Simulation summary

## a-AsSbSe (atomic ratio As:Sb:Se = 7:40:53)
r²SCAN with HSE06's shift results
remark: a learned potential made the glass; this method failed a lab check: Tauc gap, between like materials
calculated Tauc gap: 1.15 eV